When Fe (Fm-3m, No. 225) is calculated with TPSS (remark: doubtful), the bulk modulus B0 is 315 GPa. When Fe (Im-3m) is measured, the bulk modulus is 165 GPa.